Simulation summary

Mo₃Co₃Cu in R3m, rhombohedral, pressure: 8 GPa / r2SCAN (remark: doubtful) / volume: 12.8 Å³ per atom
Sn₃SeTe₂ in C2/c, monoclinic, (001) in-plane biaxial strain of -1.6% / PBEsol / volume: 29.0 Å³ per atom